First-principles data

hexagonal Ni₂AsTe (P-6m2, No. 187) by r2SCAN => computed band gap 0.00 eV
hexagonal BaGeTeO₆ (P-6c2, No. 188) by HSE06 => computed band gap 4.95 eV
Ca2GaIrO6 (C2/m) by HSE06 => computed band gap 1.32 eV
monoclinic YEr₂CeN₄ (P2/m, No. 10) by HSE06 (remark: 4f levels left out) => computed band gap 0.00 eV
CaMgBi3 (Pbcm) by r2SCAN+rVV10 => computed band gap 0.00 eV
rhombohedral UAc₃K₃S₈ (R-3m, No. 166) by HSE06 => computed band gap 2.88 eV
rhombohedral Ac₂SeCl₂ (R-3m, No. 166) by HSE06 => computed band gap 0.00 eV
Ba2ScAlTe5 (Cmc21) by HSE06 => computed band gap 1.66 eV
monoclinic Pd₄Sr₇O₁₅ (Pc, No. 7) by HSE06 => computed band gap 2.65 eV
monoclinic C₁₆H₁₃NO₃S₂ (P2₁, No. 4) by HSE06 => computed band gap 3.36 eV
orthorhombic Li₄PoO₄ (Cmcm, No. 63) by r2SCAN => computed band gap 2.44 eV
tetragonal AuPd₂Mg₆ (P4₂/mnm, No. 136) by r2SCAN => computed band gap 0.00 eV
CaCu8In3 (R3m) by r2SCAN => computed band gap 0.00 eV
orthorhombic Bi₃Sn₂La (Pmc2₁, No. 26) by r2SCAN+rVV10 => computed band gap 0.00 eV
monoclinic NiMgGe₂O₆ (C2/c, No. 15) by HSE06 => computed band gap 4.29 eV
rhombohedral Rh₃NiNa₃O₈ (R-3m, No. 166) by HSE06 => computed band gap 0.00 eV